DFT results

| crystal | space group | functional | result |
|---|---|---|---|
| FrNa$_{2}$P | Pmmn | r2SCAN+rVV10 shifted to the HSE06 gap | real part of the refractive index for E ∥ a at 589 nm 2.83; n (E ∥ b, λ = 589 nm) 2.78; refractive index for 589 nm light polarised parallel to the c-axis 3.26 |
| ZnNiF$_{5}$ | P2$_{1}$/c | r2SCAN+U | energy above hull (E$_{hull}$) 33 meV atom⁻¹; volumetric mass density 4.58 g/cc |